First-principles data

According to PET-OMAD-S (machine-learned potential), Li2MoS4 [Fd-3m] has a softest optical mode frequency at q = 0 (negative if unstable) of 91.81 cm⁻¹.